DFT results

[r²SCAN] V2AlC (P6_3/mmc), oxygen diffusing interstitially, (001) in-plane diffusion, highest-lying saddle configuration, oxygen neighboured by 2 Al and 1 V: QTAIM atomic charge q(O) = -1.66 e, O Bader volume = 11.3 Å³
[r2SCAN on r2SCAN+rVV10 geometries] hydroxylated α-Al2O3(0001), with 15.3 bridging OH per nm², surface O atom (bonded to 2 Al, and to Al of the adsorbate; accepting an H bond from O; level with the adsorbate-free surface's top heavy atom) beside the adsorbed product of the step O-AlMe(OiPr)* + H2O2 → O-Al(OMe)(OiPr)* + H2O (earlier: AlMe2(OiPr) monomer binds at O-H and loses Me as CH4), coverage 0.73 per nm² (remark: the product may have lower forms): ground-state Bader charge of O = -1.64 e, net Bader charge of the core-ionized oxygen atom, core-hole charge included = -0.92 e
[r2SCAN on r2SCAN+rVV10 geometries] wurtzite ZnO(10-10) fluorinated to 11.9 F/nm², surface O atom (bonded to 3 Zn; 2.7 Å below the adsorbate-free surface's top heavy atom) beside intact adsorbed SiMe3Cl, adsorbed at a surface density of 0.75 × 10¹⁴ per cm² (remark: the surface is metastable, as it has a lower form; at best metastable, as a reacted form is lower; a bond of the surface opens): ground-state Bader charge of O = -1.25 e, net Bader charge of the core-ionized oxygen atom, core-hole charge included = -0.77 e
[r2SCAN on r2SCAN+rVV10 geometries] clean bixbyite In2O3(111) surface, surface O atom (bonded to H and 3 In; 0.1 Å above the adsorbate-free surface's top heavy atom) beside reacted HBr (split into Br (on In) and H (on O)), adsorbed at a surface density of 0.56 × 10¹⁴ per cm² (remark: other products may be lower): ground-state Bader charge of O = -1.32 e, net Bader charge of the core-ionized oxygen atom, core-hole charge included = -0.85 e
[r2SCAN on r2SCAN+rVV10 geometries] fluorinated monoclinic HfO2(-111), with 18.3 F per nm², O atom (bonded to C, and to Hf of the surface) of intact adsorbed CoCp(CO)2, coverage 0.76 per nm² (remark: the surface is metastable, as it has a lower form; a bond of the surface opens): ground-state Bader charge of O = -1.25 e, net Bader charge of the core-ionized oxygen atom, core-hole charge included = -0.76 e, adsorbate's uptake of Bader electrons in response to core ionisation (overstates the charge transfer) = 0.11
[r²SCAN] ordered Hf0.5Zr0.5O2 (Pc), pair made of lanthanum incorporated on the hafnium sublattice and yttrium incorporated on the zirconium sublattice (LaHf–YZr), polar orthorhombic phase, Hf and Zr in alternate (001) planes, charge 0, atom: O with 1 Zr at 2.07 Å, 1 Hf at 2.15 Å, 1 La at 2.27 Å and 1 Y at 2.30 Å, 2.3 Å from the defect: ground-state Bader charge of O = -1.33 e, shift in the QTAIM atomic charge of O from its value in the defect-free crystal = 0.01 e
[r²SCAN] rhombohedral LaAlO3, pair made of nitrogen incorporated on the oxygen sublattice and a lanthanum monovacancy (NO–VLa), charge +2, atom: O with 1 N at 1.29 Å, 2 Al at 2.08 to 2.19 Å and 2 La at 2.81 to 2.90 Å, 1.3 Å from the defect: ground-state Bader charge of O = -0.84 e
[r²SCAN] hexagonal La2O3 (P-3m1), Ge on La's site next to a vacancy of O, charge -1, on the O site with 4 La at 2.37 to 2.45 Å: Q_O (Bader, single atom at r = 2.5 Å from the defect centre) = -1.39 e, Q_La (Bader, single atom at r = 2.8 Å from the defect centre) = 1.99 e, Q_O (Bader, single atom at r = 2.8 Å from the defect centre) = -1.36 e, Q_O (Bader, single atom at r = 3.1 Å from the defect centre) = -1.41 e, Q_La (Bader, single atom at r = 3.1 Å from the defect centre) = 2.05 e, Q_La (Bader, single atom at r = 3.2 Å from the defect centre) = 2.01 e
[r2SCAN on r2SCAN+rVV10 geometries] bare Al(111), O atom (in C6MoO5; bonded to C; one of 5 alike) of reacted Mo(CO)6 (split into C6MoO5 (on Al) and O (on Al)), coverage 0.91 per nm² (remark: other products may be lower): ground-state Bader charge of O = -1.17 e, net Bader charge of the core-ionized oxygen atom, core-hole charge included = -0.73 e, adsorbate's uptake of Bader electrons in response to core ionisation (overstates the charge transfer) = 0.66, spread of the O 1s initial-state shifts across like atoms (highest minus lowest) = 0.70 eV
[r²SCAN] monoclinic ZrO2, pair made of silicon incorporated on the zirconium sublattice and tantalum incorporated on the zirconium sublattice (SiZr–TaZr), in the q = -1 charge state: mean Bader charge per atom for 2 O atoms lying 1.5 Å from the defect center = -1.27 e, Q_O (Bader, single atom at r = 2.2 Å from the defect centre) = -1.45 e, Q_O (Bader, single atom at r = 2.7 Å from the defect centre) = -1.27 e, Q_Zr (Bader, single atom at r = 2.8 Å from the defect centre) = 2.64 e, Q_O (Bader, single atom at r = 2.9 Å from the defect centre) = -1.33 e, Q_O (Bader, single atom at r = 3.0 Å from the defect centre) = -1.34 e
[r2SCAN on r2SCAN+rVV10 geometries] clean Cu(100), O atom (in CO; bonded to C) of reacted W(CO)6 (split into C5O5W (on Cu) and CO (on Cu)), adsorbed at a surface density of 0.99 × 10¹⁴ per cm² (remark: other products may be lower): ground-state Bader charge of O = -1.06 e, net Bader charge of the core-ionized oxygen atom, core-hole charge included = -0.73 e, adsorbate's uptake of Bader electrons in response to core ionisation (overstates the charge transfer) = 1.02
[r2SCAN on r2SCAN+rVV10 geometries] α-cristobalite SiO2(101) surface with 4.9 single silanol groups per nm², O atom (in C3H9O4Si; bonded to 2 O) of the adsorbed product of the step O-SiHMe(OEt)* + O3 → O-SiH(OEt)(OOOMe)* (earlier: SiHMe(OEt)2 binds at O-H and loses OEt as EtOH), adsorbed at a surface density of 0.61 × 10¹⁴ per cm² (remark: the product may have lower forms): ground-state Bader charge of O = -0.07 e
[r2SCAN on r2SCAN+rVV10 geometries] amorphous Si3N4 with 4.3 F and 4.3 NH per nm², O atom (bonded to N of the surface) of reacted O3 (split into O (on N) and O2 (on Si)), coverage 0.86 per nm² (remark: one small patch, and a learned potential made the glass; the surface is metastable, as it has a lower form; other products may be lower; less sure, as electrons probably drifted into a level that the hole pulls down): net Bader charge of the core-ionized oxygen atom, core-hole charge included = -0.27 e, adsorbate's uptake of Bader electrons in response to core ionisation (overstates the charge transfer) = 0.56
[r2SCAN on r2SCAN+rVV10 geometries] Ir(111), with a quarter layer of O in fcc hollows (2×2), surface O atom (bonded to Ir, and to Ti of the adsorbate; 0.7 Å above the adsorbate-free surface's top heavy atom) beside intact adsorbed TiF4, coverage 0.98 per nm² (remark: partly dissociated, with a bond stretched by over 18%; a bond of the surface opens): ground-state Bader charge of O = -0.93 e, net Bader charge of the core-ionized oxygen atom, core-hole charge included = -0.65 e
[r2SCAN on r2SCAN+rVV10 geometries] Si0.5Ge0.5(100) surface with OH bound to the Si atom and H to the Ge atom of each dimer, on alternating sides of the row, O atom (bonded to Si and Ge of the surface) of reacted RuO4 (split into O2Ru (on Ge and Si), O (on Si) and O (on Ge and Si)), adsorbed at a surface density of 0.82 × 10¹⁴ per cm² (remark: one random arrangement of the alloy; other products may be lower): ground-state Bader charge of O = -1.46 e, net Bader charge of the core-ionized oxygen atom, core-hole charge included = -0.88 e, adsorbate's uptake of Bader electrons in response to core ionisation (overstates the charge transfer) = 0.39
[r²SCAN] metal–insulator–metal stack of o-Hf0.5Zr0.5O2 and two W(001) contacts, enriched in oxygen by 6.0 atoms per nm², O atom (bonded to 1 Hf at 2.05 Å and 2 W at 2.07 to 2.14 Å; 0.1 Å from the defect's centre; 1.4 Å outside the electrode's outer plane that the polarization points away from) at an O vacancy (1.4 Å outside the electrode's outer plane that the polarization points away from) in a stack (remark: one small model of the interface; the stack has a lower, rebuilt form; atoms move off their sites; the defect has rebonded away from its first site): ground-state Bader charge of O = -1.29 e